crystal; symmetry; case; theory; remark; surface formation energy [J/m^2]
Cu3Ge (copper germanide); Pm-3m; (311) surface plane, thickness t = 6.6 Å; DFT-LDA; doubtful: it includes the strain energy of another functional's geometry; 1.5
L12 Ni3Pt; -; (111) surface plane, thickness t = 4.2 Å; PET-OMat-S (machine-learned potential); -; 1.8